trigonal Ga4N3As [P3m1] by N12 => volume 13.6 Å³ per atom